Ni4Ir (101) surface (space group I4/m) by r2SCAN => work function φ 4.60 eV
BaN2 (20-3) surface (space group C2/c) by PBEsol => work function φ 2.14 eV
nickeline (NiAs) (space group P63/mmc), (10-12) facet, non-spin-polarized by r2SCAN => work function φ 5.05 eV
TaIr2Zn (114) surface (space group I4/mmm) by r2SCAN => work function φ 4.31 eV
Rb2Au5In3 (210) surface (space group C2/m) by r2SCAN => work function φ 3.29 eV
KIrP (space group Cmce), (100) surface by r²SCAN+rVV10 => work function φ 1.61 eV
CoSn (100) surface (space group P213), non-spin-polarized by PBEsol => work function φ 4.38 eV
Ba4AsS2 (023) surface (space group Cmcm) by r2SCAN => work function φ 2.13 eV
MgTa3Ru4 (112) surface (space group Pmmm) by r2SCAN => work function φ 4.58 eV
A15 Mo3Sn (100) surface (space group Pm-3n) by r2SCAN => work function φ 4.26 eV
V6NiGa (210) surface (space group Pm-3) by r2SCAN => work function φ 4.25 eV
ZrNi15Sn4 (space group P4/mmm), (113) surface, no spin by r2SCAN => work function φ 4.51 eV
V2MnSi6 (201) surface (space group C222) by r2SCAN => work function φ 4.43 eV
LaCo2Ge2 (105) surface (space group I4/mmm) by r2SCAN => work function φ 3.40 eV
ZrCuSn (112) surface (space group Pnma) by r2SCAN => work function φ 4.27 eV
Fe5Ga3Ge2 (space group Cmcm), (010) surface by r2SCAN => work function φ 4.69 eV
CoZnGa (001) surface (space group P4/nmm) by r2SCAN => work function φ 3.65 eV
hexagonal ZrP (10-10) surface (space group P63/mmc) by r2SCAN => work function φ 4.05 eV
Ti2Pd3 (110) surface (space group Cmcm) by r2SCAN => work function φ 3.95 eV
LiCo5S8 (110) surface (space group F-43m) by r2SCAN => work function φ 5.30 eV
D03 Fe3Ga (100) surface by PBEsol => work function φ 4.38 eV
ZrWTc2 (100) surface (space group Fm-3m) by r2SCAN => work function φ 3.52 eV
TbMg2 Laves phase (21-30) surface by r2SCAN => work function φ 3.43 eV
Ta2V3B6 (space group Cmmm), (111) surface by r2SCAN => work function φ 4.44 eV